First-principles data

VMo3 [Fm-3m] by r²SCAN+rVV10 => atomic volume 15.0 Å^3/atom
Zn3In2O6 [R3m], +1.5% biaxial strain in the (0001) plane by r²SCAN0 => atomic volume 12.7 Å^3/atom
YZnPtGe2 [F222] by HSE03 => atomic volume 18.0 Å^3/atom
SnSi2CGe2 [P3m1] by r2SCAN meta-GGA => atomic volume 19.5 Å^3/atom